## GaAl4N2As3 (I-4m2)
MS-PBEl results
enthalpy of formation: -0.49 eV per atom